Calculated properties

Compound	Method	Remark	Bond dissociation enthalpy at 298 K [kJ/mol]	Gibbs energy of reaction at 298 K and 1 bar [kJ/mol]	Gibbs energy of reaction at 500 K and 1 bar [kJ/mol]	Gibbs energy of reaction at 700 K and 1 bar [kJ/mol]
gas-phase reaction Sn(SiMe3)4 → Sn(SiMe3)3 + SiMe3	ωB97M-V//PBE0-D3(BJ)	-	287.8	225	180	135
gas-phase reaction Ru(MeCp)2 → Ru(MeCp) + MeCp	ωB97M-V//PBE0-D3(BJ)	not checked against measurements; unsure, as CCSD(T) disagrees	570.1	501	453	406
gas-phase reaction CH3Br → CH2Br + H	ωB97M-V//PBE0-D3(BJ)	-	420.6	382	355	326
gas-phase reaction GaH3(SMe2) → GaH3 + Me2S	ωB97M-V//PBE0-D3(BJ)	this method missed its lab check	71.2	32	5	-21